First-principles data

Formula & Space group & Functional & Remark & Magnetic moment [μB per atom] \\
\hline
PF$_3$ & R$\bar{3}$ & HSE06+D3 & - & 0.00 \\
Ta$_2$ReMn & Fm$\bar{3}$m & r2SCAN+rVV10 & - & 0.00 \\
WMo$_3$S$_8$ & R3m & HSE06+D3 & - & 0.00 \\
ferroelectric perovskite CdTiO$_3$ & Pna2$_1$ & r2SCANh & - & 0.00 \\
Cu$_7$Be$_6$ & R$\bar{3}$m & DFT-r2SCAN & - & 0.00 \\
RuIr$_2$ & P6$_3$/mmc & r2SCAN+rVV10 & - & 0.00 \\
YbZrSb & P4/nmm & DFT-r2SCAN & - & 0.00 \\
Cd$_4$Se$_3$S & Pmn2$_1$ & DFT-r2SCAN & - & 0.00 \\
Sr$_3$PbSe$_2$S$_2$ & P4/mmm & r2SCAN+rVV10 & - & 0.00 \\
NbO & Pm$\bar{3}$m & DFT-r2SCAN & - & 0.00 \\
NaCaI$_3$ & R$\bar{3}$ & DFT-r2SCAN & - & 0.00 \\
Sn2As5 & P-1 & DFT-r2SCAN & - & 0.00 \\
GaAl$_2$ & P4/nmm & r2SCAN+rVV10 & - & 0.00 \\
MnFeCoNiB$_4$ & Pmm2 & DFT-r2SCAN & - & 0.12 \\
Mg$_2$HgTe$_3$ & Cc & r2SCAN+rVV10 & - & 0.00 \\
CaScAuB3C3Bi & R3 & r2SCANh & - & 0.00 \\
In$_4$Te$_2$S & Pnnm & r2SCAN+rVV10 & - & 0.00 \\
Mg$_4$IrPd & I422 & revTPSS & - & 0.00 \\
TmOI & P4/nmm & r2SCAN+rVV10 & 4f moments left out & 0.00 \\
KInI$_2$ & Pnma & HSE06+D3 & - & 0.00 \\
half-Heusler LiCaP & F-43m & DFT-r2SCAN & - & 0.00 \\
Pt$_2$Al & I4/mmm & DFT-r2SCAN & - & 0.00 \\
YCu3S3 & R-3 & DFT-r2SCAN & - & 0.00 \\
BaThTe$_3$ & Pnma & r2SCANh & - & 0.00 \\
LiBiO$_2$ & C2/c & r2SCANh & - & 0.00 \\
AcGe & Cmcm & DFT-r2SCAN & - & 0.00 \\
ZnP$_2$ & Pna2$_1$ & r2SCANh & - & 0.00 \\
ZrRuRhAl & F$\bar{4}$3m & DFT-r2SCAN & - & 0.00 \\
Sc$_2$Mo$_3$GeB$_2$ & I4cm & DFT-r2SCAN & - & 0.00 \\
ReIr$_2$ & P6$_3$/mmc & r2SCAN+rVV10 & - & 0.00 \\
V$_2$W$_2$O$_{11}$ & R$\bar{3}$m & r2SCAN+U & - & 0.00 \\
Nb$_8$MoC$_9$ & P$\bar{3}$1m & DFT-r2SCAN & - & 0.00 \\